Simulation summary

According to rev-vdW-DF2, BF2(a) → BF(a) + F(a) on the Rh(100) facet has a B-F distance in the transition state (breaking bond) of 2.11 Å, a magnitude of the transition state's imaginary frequency (rigid slab) of 244 cm-1, a net Bader charge on the adsorbate in the transition state of -0.31 e and a zero-point correction to the forward barrier of -0.03 eV.